First-principles data

MACE-MPA-0+D3(BJ) (machine-learned potential) run on Al2GaIn3N6 [P3m1, No. 156], [0001] axis strained uniaxially by -3% finished: cell volume per atom = 13.0 Å³/atom
GGA-PBEsol run on CdAg3 [P6_3/mmc, No. 194], [0001] axis strained uniaxially by -0.75% finished: average transverse strain = 0.236 %
GGA-PBEsol run on Si6C [R3m, No. 160], [11-20] axis strained uniaxially by -0.75% finished: cell volume per atom = 17.1 Å³/atom
PET-OMAD-S (machine-learned potential) run on ordered Cd0.5Hg0.5Se [P-4m2, No. 115], with the lattice vectors of ZnHgSe2 (remark: without LO-TO splitting) finished: top zone-centre optical mode = 222 cm⁻¹
r²SCAN run on Y2O2Te [I4/mmm, No. 139] finished: computed direct band gap = 2.784 eV
DFT-LDA run on ordered Ga0.75Al0.25N [Cm, No. 8], +2% isotropic strain within the (100) plane finished: hole eff. mass (directional harmonic avg.) = 0.479 m₀, strain energy per atom = 11.88 meV per atom, mean in-plane stress σ∥ (positive = tensile) = 8.393 GPa
r²SCAN run on D03 Ni3Sb finished: density of states within about 0.2 eV of the Fermi energy = 0.654 states/eV per atom, mean Fermi speed = 5.291 10⁵ m/s
MACE-MPA-0 (machine-learned potential) run on LiPb2ReO6 [Fm-3m] finished: vL (polycrystal) = 3.528 km/s, transverse elastic wave velocity in the polycrystal = 1.673 km/s, Debye temperature (elastic) = 239.0 K
PBE+U run on Sb2MnFeO6 [R3, No. 146] finished: density of states within about 0.2 eV of the Fermi energy = 0.321 states/eV per atom, spin polarisation of the electronic states near the Fermi level = -100 %, largest on-site spin moment = 4.077 μB
GGA-PBEsol run on WS2, two-dimensional structure finished: computed bandgap = 1.99 eV
DFT-LDA run on ordered InTe0.5Se0.5 [R3m, No. 160] finished: cell volume per atom = 31.0 Å³/atom
MACE-MPA-0 (machine-learned potential) run on Ti2WHf2N5 [Imm2, No. 44] finished: frequency of the lowest Γ-point optical mode (negative values denote imaginary frequencies) = -56.05 cm⁻¹